Computed values

1. Ti2CuAl [Pmmm], (001) in-plane biaxial strain of -1.5%: DFT-PBEsol average DOS within approximately ±0.2 eV of the Fermi level 0.935 states/eV per atom, E_strained − E_unstrained 5.109 meV per atom, average in-plane stress (tensile positive) -3.304 GPa
2. Cu2GeS3 [Cm], Cm order: PET-OMat-S (machine-learned potential) E_f -0.26 eV atom⁻¹; vs experimental value: Cu2GeS3 (Cc): formation enthalpy = -213.7 kJ/mol (298 K, EMF)
3. LiCrS2 [P-3m1], constrained to the LiCrSe2 lattice: DFT-PBEsol calculated E_gap 0.94 eV
4. Ca6TaSO7 [F-43m]: MS-PBEl (remark: doubtful: it includes the strain energy of another functional's geometry) E_f -2.60 eV atom⁻¹